Simulation summary

SevenNet-l3i5 (machine-learned potential) gives orthorhombic-I HfO2 an energy relative to the Pca21 structure of -19.25 meV/atom.